Simulation summary

| compound | space group | theory | mean distance between the ruthenium site and the 6 closest atoms [Å] |
|---|---|---|---|
| W₂TiRuO₈ | Cm | DFT (r2SCAN) | 2.043 |
| Hf₂Ru₅N₇ | C2/m | DFT-PBE | 2.159 |
| Ti₄Pt₃RuSi₈ | Pm | DFT-PBE | 2.465 |
| LuAg2RuO4 | C2/m | DFT-PBE | 2.081 |
| IrCo₂RuSi₄ | Pm | DFT-PBEsol | 2.413 |
| Pt₂PdRuGe₂Si₂ | Pm | DFT-PBEsol | 2.452 |
| TiRuCN | Cm | DFT-PBEsol | 2.141 |
| RuWTi2O8 | Cm | DFT (r2SCAN) | 2.018 |